Simulation summary

Formula & Symmetry & System & Method & Result \\
\hline
rock-salt lanthanum monotelluride & - & - & PBE & C44 8.35 GPa; ν$_H$ 0.328 \\
Sc$_2$InGaSe$_6$ & No. 146 & -1% biaxial strain in the (0001) plane & PBEsol & energy difference ΔE with respect to the unstrained lattice 1.693 meV/atom; average in-plane normal stress (+ tensile, − compressive) -1.097 GPa \\